First-principles data

crystal & case & method & remark & result \\
\hline
Si$_{40}$O$_{70}$ model of amorphous SiOₓ with x = 1.75 & one N2 molecule, at one cell's bottleneck, in a ring of 7 Si and 6 O atoms, centred 2.13 Å from the nearest atom of the undisturbed glass, closest contact N to O 2.56 Å, at the transition state & r2SCAN+rVV10 & the glass is a bond-switching model & Bader charge of the molecule -0.03 e; bond length in the molecule 1.113 Å; largest displacement of an atom of the glass 0.49 Å; strain energy of the glass 0.45 eV \\
glassy GeSe$_{2}$ & one N2 molecule, at rest in the deepest energy well of a single cell, centered 3.61 Å from the closest atom of the undisturbed matrix, with a closest contact of 3.53 Å between N and Se & r2SCAN+rVV10 & a learned potential made the glass & Bader charge of the molecule -0.05 e; bond length in the molecule 1.113 Å; largest displacement of an atom of the glass 0.14 Å; strain energy of the glass 0.01 eV \\
glassy TiSi$_{2}$O$_{6}$ & one H2O molecule, at one cell's bottleneck, in a ring of 4 Ti, 6 Si and 10 O atoms, centred 2.05 Å from the nearest atom of the undisturbed glass, closest contact H to O 1.82 Å, at the transition state & r2SCAN+rVV10 & a learned potential made the glass; a lower path may be missing & Bader charge of the molecule -0.01 e; longest bond length in the molecule 0.979 Å; largest displacement of an atom of the glass 0.59 Å; strain energy of the glass 0.78 eV \\
amorphous SiOₓ with x = 1.5 (modelled as Si44O66) & one triplet O2 molecule, at one cell's lowest site, centred 2.82 Å from the nearest atom of the undisturbed glass, closest contact O to O 2.83 Å, at rest & r2SCAN+rVV10 & the glass is a bond-switching model; the search can miss sites where the gas takes an electron or reacts & Bader charge of the molecule -0.08 e; share of the free molecule's spin that stays on it 0.96; bond length in the molecule 1.231 Å; largest displacement of an atom of the glass 0.08 Å; strain energy of the glass 0.01 eV \\